Calculated properties

rev-vdW-DF2//r2SCAN+rVV10 gives bis(ethylbenzene)molybdenum adsorbed on a full inhibitor layer of butanal (bound by butanal → C4H7O* + ½ H2; 5.6 per nm²), less one molecule per cell, on bare TiN(100) (1.78 nm² cell) (remark: not checked against measurements) a molecular ΔE_ads (negative for binding) of -0.77 eV.
r2SCAN+rVV10 gives Mo(CO)6 adsorbed on a full inhibitor layer of aniline (bound by aniline → C6H6N* + ½ H2; 2.0 per nm²) on bare W(110) surface (1.48 nm² supercell) (remark: not checked against measurements) a molecular ΔE_ads (negative for binding) of -0.62 eV.
optB88-vdW//r2SCAN+rVV10 gives H2O adsorbed on a full inhibitor layer of butanal (bound by butanal → C4H7O* + ½ H2; 3.8 per nm²) on bare Ru(0001) surface (1.57 nm² supercell) (remark: r2SCAN+rVV10 missed its lab check on layers' densities and losses; includes a rearrangement of the surface) a molecular ΔE_ads (negative for binding) of -0.35 eV.
rev-vdW-DF2//r2SCAN+rVV10 gives tetrakis(dimethylamido)hafnium adsorbed on a full inhibitor layer of acetic acid (bound by AcOH + OH* → C2H3O2* + H2O; 3.4 per nm²) on amorphous SiO₂ with 4.1 OH/nm² (1.45 nm² supercell) (remark: not checked against measurements; one patch of a glass that a learned potential made; the slab has a lower form) a molecular ΔE_ads (negative for binding) of -0.83 eV.